{"compound": "perovskite BaTiO3:K,Ta with 2 K_Ba and 2 Ta_Ti per 8 formula units", "system": "single quasirandom supercell with Cm symmetry at zero stress", "method": "r2SCAN+rVV10", "remark": "not checked against measurements", "Ba effective coordination number": 11.8, "largest deviation of Ba from its ideal lattice site [angstrom]": 0.12, "mean bond distance around Ti [angstrom]": 1.943, "shortest Ti bond length [angstrom]": 1.819, "Ti effective coordination number": 5, "largest deviation of Ti from its ideal lattice site [angstrom]": 0.23}
{"compound": "Hf0.5Zr0.5O2 + 6.25 at.% Ba (cation basis), orthorhombic Pbca, antipolar, with 3.12% of O sites empty to balance the dopant charge", "system": "epitaxially strained to the (111) plane of the polar phase at 0% biaxial strain, in its own lowest-energy orientation, single Hf15Zr15Ba2O62 SQS", "method": "r2SCAN+rVV10", "effective coordination number of barium": 7.1, "mean bond length around Ba [angstrom]": 2.635, "effective coordination number of hafnium": 6.6, "mean bond length around Hf [angstrom]": 2.127, "effective coordination number of zirconium": 6.5, "mean bond length around Zr [angstrom]": 2.143}
{"compound": "antipolar orthorhombic (Pbca) Hf0.5Zr0.5O2 with Ba on 3.12% of the cation sites and compensating vacancies on 1.56% of the O sites", "system": "clamped to the polar phase's (111) plane at -2% biaxial strain, in its own lowest orientation, one quasi-random Zr16Hf15BaO63 cell", "method": "r2SCAN+rVV10", "effective coordination number of barium": 7.2, "mean bond length around Ba [angstrom]": 2.611, "effective coordination number of hafnium": 6.7, "mean bond length around Hf [angstrom]": 2.117, "effective coordination number of zirconium": 6.7, "mean bond length around Zr [angstrom]": 2.136}